We ran optPBE-vdW on a 2D slab of tantalum tin sulfide (TaSn3S8) [#12] (1L) and found that its WF is 5.77 eV.
We ran PBEsol on a (11-20)-oriented surface of barium lanthanum zinc silicide (BaLaZn2Si2) [#164] (4.2 Å thick layer) and found that its surface energy per unit area is 1.08 J m⁻².
When francium silver fluoride (FrAgF5) [#12] is calculated with r²SCAN (remark: doubtful: the k-points may have missed a band edge, or a crossing of bands), the electronic density of states near the Fermi level (within about 0.4 eV) is 0.065 states/eV per atom.
When a (001) film of RhPt2 (about 12 Å thick) is calculated with LDA, the WF is 5.80 eV.
We ran r²SCAN on As substituting for P (site 2 of 2) in RbNaMg2P2 [P4mm] (6.25% As) and found that its calculated widest DOS gap near the Fermi level E_F is 1.680 eV and its calculated energy of the lowest unoccupied state relative to the highest occupied state is 1.680 eV.
When a neutral Zn vacancy in SrZnC2N4 [P21/m] (32-atom cell) is calculated with DD-r²SCANH, the calculated widest DOS gap near the Fermi level E_F is 3.349 eV, the net μ_spin per cell is 1.999 μ_B and the maximum site-projected spin moment is 0.319 μ_B.
When intermetallic Hf2MoPd [#225] is calculated with PBEsol, the electronic density of states near the Fermi level (within about 0.4 eV) is 0.493 states/eV per atom.
We ran r²SCAN on Ga14Al2SiAs15 [C2] and found that its lattice parameter a is 15.96 Å, its lattice constant b is 11.35 Å and its unit-cell parameter c is 8.966 Å.
When a (110)-oriented surface of iron difluoride [#12] (6.5 Å thick layer) is calculated with HSE06 (remark: not the ground state), the ionization potential is 5.45 eV.
When barium molybdenum oxide (Ba3MoO6) [#12] is calculated with PET-OMat-S (machine-learned potential), the bulk modulus is 89 GPa.
When a sulfur atom occupying a phosphorus lattice site in cobalt phosphoselenide [#14] (substituted fraction x = 1/8) is calculated with HSE06 (remark: doubtful: it includes the strain energy of another functional's geometry), the energy of substitution is 1.10 eV.
When PbMg2Se2Te [#36] is calculated with r²SCAN, the V/N is 31.7 A^3/atom.